1. monoclinic Ge2SnF8 in C2/m, no. 12: vdW-DF-cx harmonic mean of the directional hole effective masses 2.190 m₀
2. A15 Mo3Ir, gold-for-molybdenum substitution (Au_{Mo}), 1 of 24 replaced: r2SCAN density of states within about 0.4 eV of the Fermi energy 0.883 states/eV per atom
3. tetragonal CaCo2BP in I4mm, no. 107, palladium-for-cobalt substitution (Pd_{Co}), 1 of 10 replaced: r2SCAN unit-cell parameter a 3.627 Å, unit-cell edge length c 10.43 Å, doped-site bond distance d_avg, averaged over the 4 nearest neighbours 2.231 Å, relative change in volume per atom 2.172 %
4. orthorhombic Sb4Se3Te3(100) surface in Immm, no. 71, slab thickness = 8.5 Å: BLYP (remark: doubtful) WF 4.32 eV
5. Ba2CuZn in Amm2, (110) surface, 9.8 Å film: HSE06 WF 2.39 eV
6. orthorhombic CdHg2SeTe2(010) surface in Cmc2_1, no. 36, slab thickness = 3.9 Å: PET-MAD-S 1.6 (machine-learned potential) surface energy γ 0.19 J/m2
7. tetragonal Mg2La3In(110) surface in P4/mmm, no. 123, slab thickness = 11.0 Å: MACE-MPA-0 (machine-learned potential) surface energy γ 0.67 J/m2
8. CrB-type NbB in Cmcm, (100) surface, 9.8 Å film: PBEsol WF 4.04 eV [observed: NbB (Cmcm): work function 3.58 eV (extrapolated to 0 K from linear high-temperature dependence)]
9. AlInGa4Te3S3 in Cm: HSE06+D3 mean bond length at the In site for 4-fold coordination 2.736 Å, mean bond length at the Al site for 4-fold coordination 2.366 Å
10. tetragonal Fe4CoPd2Ni(110) surface in P4mm, no. 99, slab thickness = 7.5 Å: r2SCAN WF 4.63 eV
11. hexagonal Zr2Co3Al in P6_3/mmc, no. 194: PBEsol density of states within about 0.4 eV of the Fermi energy 0.969 states/eV per atom, Hill shear modulus 69.33 GPa, modulus of elasticity (Hill average) 184.0 GPa, single-crystal elastic constant C11 322.9 GPa, single-crystal elastic constant C12 88.60 GPa, single-crystal elastic constant C13 119.9 GPa
12. monoclinic Cd4ZnSTe4 in Cm, no. 8, neutral tellurium vacancy (V_{Te}) (site 2 of 4), supercell of 30 atoms: HSE06 theoretical largest eigenvalue gap in the neighborhood of the Fermi level 1.830 eV, theoretical HOMO-LUMO gap 1.830 eV
13. WPtNi2 in I-4m2, (100) surface, 3.6 Å film: r2SCAN density of states within about 0.2 eV of the Fermi energy 0.789 states/eV per atom
14. tetragonal CoSn2(100) surface in I4/mcm, no. 140, slab thickness = 6.3 Å: HSE06 WF 4.31 eV
15. monoclinic Ta2W2Se7Te in Pm, no. 6: HSE06 density of states within about 0.4 eV of the Fermi energy 0.319 states/eV per atom
16. monoclinic Ag2SeS3Ta2O14 in Pm, no. 6: MACE-MPA-0+D3(BJ) (machine-learned potential) bulk modulus B 34 GPa